{"formula": "O vacancy in the vicinity of the a-InGaZnO4/a-SiO2 interface", "case": "3.2 Å into the amorphous SiO2 from interface 1, at a site bonded to 2 Si", "xc": "HISS", "remark": "one site in one model; a metastable level in HSE06; the same calculation in HSE06 missed its lab check", "thermodynamic transition level ε(+1/0) relative to the valence band maximum of amorphous InGaZnO4 [eV]": 1.59}
{"formula": "defect complex of an oxygen vacancy and an added selenium atom near the a-Al2O3/a-InGaZnO4 heterointerface", "case": "0.6 Å into the amorphous Al2O3 from interface 1", "xc": "DFT (r2SCAN)", "remark": "one site in one model; a metastable level in HSE06; includes a wider rearrangement of the stack; the same calculation in HSE06 missed its lab check", "thermodynamic transition level ε(+3/+2) relative to the valence band maximum of amorphous InGaZnO4 [eV]": 0.40, "thermodynamic transition level ε(+1/0) relative to the valence band maximum of amorphous InGaZnO4 [eV]": 1.09}
{"formula": "defect complex V_O + 2 H near the heterointerface of an amorphous HfO2 film on amorphous InGaZnO4", "case": "6.3 Å into the amorphous InGaZnO4 from interface 1", "xc": "hybrid DFT (HSE06)", "remark": "one site in one model; one charge is only metastable; the passivant doesn't stay bonded at the defect; a nearby site is lower; a lower state of another sort isn't counted; includes a wider rearrangement of the stack; this method missed its lab check", "thermodynamic transition level ε(+4/+3) relative to the valence band maximum of amorphous InGaZnO4 [eV]": 3.69}